{"formula": "AgCrTe₂", "sg": "R-3m", "case": "(11-20) facet, film thickness 7.9 Å", "xc": "MGGAC", "calculated bandgap energy [eV]": 0.29}
{"formula": "Ta₂WSe₄Te₂", "sg": "P3m1", "case": "I on the Se site (site 2 of 4), 1 out of 16", "xc": "rVV10", "substitution energy E_sub [eV]": -0.16}
{"formula": "Ba₃ScIr₂O₉", "sg": "P-3m1", "case": "Y on the Ba site (site 1 of 2), 1 out of 6", "xc": "SevenNet-0 (machine-learned potential)", "substitution energy E_sub [eV]": -1.56}
{"formula": "Y6C2NTe3", "sg": "C2/m", "case": "(010) surface, 16.9 Å film", "xc": "DFT-HSE06", "work function Φ [eV]": 3.07}
{"formula": "BaPdAgSb2", "sg": "Cmme", "case": "Ge substituting for Sb (4-fold site), 1 in 12", "xc": "DFT-PBEsol", "DOS near EF (about ±0.4 eV) [states/eV per atom]": 0.364}
{"formula": "ZrNiCu₄", "sg": "F-43m", "xc": "DFT-r2SCAN", "a [Å]": 6.776}
{"formula": "Ag₂TeI₄", "sg": "I4/m", "case": "(100) facet, film thickness 12.0 Å", "xc": "DFT-PBEsol", "ionization potential [eV]": 5.97}
{"formula": "ordered Mg₂IrGe₀.₅Si₀.₅", "sg": "P-6m2", "case": "Sb on the Ge site, 1 out of 4", "xc": "DFT-HSE06", "remark": "doubtful: it includes the strain energy of another functional's geometry", "substitution energy E_sub [eV]": 0.49}
{"formula": "ScPt₅P", "sg": "P4/mmm", "case": "neutral missing Sc atom, 28-atom supercell, referenced to the pure elements", "xc": "LAK", "remark": "doubtful: it includes the strain energy of another functional's geometry", "E_f [eV]": 4.36}
{"formula": "15R-ZnS", "sg": "R3m", "case": "(11-20) surface, 7.6 Å film", "xc": "DFT-PBEsol", "surface energy [J/m2]": 0.50}
{"formula": "ordered Li₃As₀.₅Sb₀.₅", "sg": "P-6m2", "case": "(11-20) facet, film thickness 6.7 Å", "xc": "DFT-PBEsol", "mean nearest-neighbor separation [Å]": 2.562, "z_max − z_min of the slab's atomic positions [Å]": 4.836, "shortest interatomic distance [Å]": 2.461}
{"formula": "CdSn₄Se₅", "sg": "I4", "xc": "vdW-DF3-opt2", "calculated ε(lowest unoccupied) − ε(highest occupied) [eV]": 0.000}